First-principles data

Q: What does r2SCAN+rVV10 give for tetragonal Ga1 Ru8 (No. 139)?
A: The electronic density of states near the Fermi level (within about 0.2 eV) is 0.766 states/eV per atom.